Ge on Hf's site near the interface of amorphous HfO2 on amorphous InGaZn4O7, 1.1 Å into the amorphous HfO2 from interface 1, at a site bonded to 5 O | HISS (remark: one site in one model; includes a wider rearrangement of the stack; involves a charge at which the stack's own anions bond to each other; the same calculation in HSE06 missed its lab check) | transition level above valence band of amorphous InGaZn4O7 (+2/0): 1.67 eV
V_O with added S near the a-Al2O3/a-InGaZn4O7 interface, depth in a-Al2O3 = 0.1 Å, relative to interface 1 | HSE06 hybrid DFT (remark: one site in one model; the glass itself may hold the carrier; the defect moves or rebonds away from this site; its depth differs with its charge; this method missed its lab check) | transition level above valence band of amorphous InGaZn4O7 (+6/+2): 0.94 eV